Simulation summary

HSE06 on r2SCAN geometries predicts that an O atom (bonded to 1 In, 1 Ga and 2 Zn; 2.84 Å from the defect) at an O vacancy holding two H (charge 0; as two H on metals; the missing O was bonded to 1 In, 1 Ga and 2 Zn; nearest metals Ga at 1.9 Å, Zn at 2.1 Å, Zn at 3.1 Å, In at 3.3 Å and In at 3.4 Å) in amorphous InGaZnO4 generated with a cooling rate of 270 K/ps (remark: such values missed their lab check; a learned potential made the glass; includes a lasting rearrangement of the glass) has a ¹⁷O C_Q of 3.03 MHz.